DFT results

Within HSE06, substitutional N on the O site paired with an interstitial Cu atom in monoclinic HfO<sub>2</sub> (P2<sub>1</sub>/c, monoclinic) (lowest formation energy configuration for each q) (remark: the supercell may bias an open shell's anisotropy; its two charges lie on unlike sites or axes; not checked against measurements) is found to have a transition level above the valence band top at a hydrostatic volume change of -1.5% (+1/0) of 2.253 eV, a transition level above the valence band top at a hydrostatic volume change of +1.5% (+1/0) of 2.251 eV, a transition level above the valence band top at -2% biaxial strain in the (001) plane (+1/0) of 2.196 eV, a transition level above the valence band top at +2% biaxial strain in the (001) plane (+1/0) of 2.302 eV, a transition level above the valence band top at -1% strain under uniaxial stress along [100] (+1/0) of 2.224 eV and a transition level above the valence band top at +1% strain under uniaxial stress along [100] (+1/0) of 2.266 eV. Within PBEsol, wurtzite Al0.75Sc0.25N with Mg on 4.17% of the cation sites and Zr on 4.17% of the cation sites (stress-free, one quasi-random Al32Sc12Zr2Mg2N48 cell) is found to have a longitudinal sound speed along c at open circuit of 8.54 km/s. An H atom (neighbours Ga at 1.65 Å (which has 3 O), In at 2.27 Å (5 O); nearest O at 2.57 and 2.78 Å) at an O vacancy holding one H (charge +1; as H on metal; the missing O was bonded to 2 In, 1 Ga and 1 Zn; nearest metals Ga at 1.8 Å, In at 2.2 Å, In at 2.6 Å, Zn at 3.6 Å and Zn at 3.7 Å) in InGaZnO<sub>4</sub> in a low-density amorphous state at 5.53 g/cm³ was studied in LAK on r2SCAN geometries (remark: such values missed their lab check, which had only other elements; a learned potential made the glass; includes a lasting rearrangement of the glass), where its quadrupole coupling C_Q of ²H equals 0.052 MHz and its field-gradient asymmetry η equals 0.23. Within r2SCAN+rVV10, wurtzite GaN with Mg on 8.33% of the cation sites and Ge on 8.33% of the cation sites (stress-free, one quasi-random Ga40Mg4Ge4N48 cell) is found to have a density of 5.844 g/cm³, an effective polar phonon frequency (perpendicular to c) of 550 cm-1 and an effective polar phonon frequency (along c) of 524 cm-1.